First-principles data

formula  system  method  remark  initial-state ΔBE(Zn 1s) vs. the Zn mean in the defect-free film [eV]  Zn 1s BE shift (initial state only, same atom, defective minus pristine) [eV]
amorphous InGaZnO4 of low density (5.24 g/cm³)  Zn atom (bonded to 4 O; 3.80 Å from the defect) at interstitial H (charge +1; as a hydroxyl; nearest metals In at 2.6 Å, In at 2.7 Å, Ga at 3.0 Å, Ga at 3.1 Å and Zn at 3.1 Å)  r2SCAN  not checked against measurements; a learned potential made the glass; without the cell's charged background, about 0.2 eV higher per unit of positive charge; with the core hole its sign may differ  0.01  0.03